Compound	Space group	Case	Method	Remark	Net moment [μB per atom]	experiment
CrGaS3	Cmc21	-	DFT-HSE06	-	0.60	-
La2FeAlO6	I4/m	-1.5% biaxial strain in the (001) plane	DFT-r2SCAN	not the ground state; doubtful: two programs disagree under PBEsol	0.50	-
Cu3Au-type Ni3Mn	-	on the lattice of Ni3Pd	DFT (LDA)	-	1.10	unstrained Ni3Mn (Cu3Au type, Pm-3m): saturation moment per atom 1.1 μB (0 K, ordered)
Hf2VSSe5	P3m1	-	DFT (LDA)	-	0.12	-